DFT results

| formula | system | functional | remark | harmonic frequency ω [cm⁻¹] |
|---|---|---|---|---|
| β-Si3N4(0001) with 6.0 NH2/nm² and 6.0 NH/nm² | band of the symmetric N-H stretch of weakly hydrogen-bonded NH2 bonded to Hf and Si (the higher in wavenumber of 2 such; one mode per cell) at the reacting site after the step N-HfCl2(NH2)* + NH3 → N-HfCl(NH2)2* + HCl (earlier: HfCl4 binds at N-H and loses Cl as HCl, then NH3 replaces the grafted group's Cl with NH2, releasing HCl), lateral cell size 1.5 nm² | rev-vdW-DF2 | such values missed their lab check in r2SCAN+rVV10; the product may have lower forms | 3392 |